Calculated properties

Mn4Ru2Al3Ga3 [I4/mmm] was studied in GGA-PBEsol (remark: doubtful: the cell and its end members may not have kept one structure), where its excess enthalpy over a mechanical mixture of P4/mmm Mn2RuAl3 and P4/mmm Mn2RuGa3 equals 3.144 meV/atom. Within optB88-vdW, Mn2RuAl2Ga [I4mm] (remark: doubtful: it includes the strain energy of another functional's geometry) is found to have an excess enthalpy over a mechanical mixture of P4/mmm Mn2RuAl3 and P4/mmm Mn2RuGa3 of -8.630 meV/atom.